* Li2 Mg1 O2 Se2 Sr2 (space group #139): MACE-MPA-0+D3(BJ) (machine-learned potential) heat of formation -2.2 eV per atom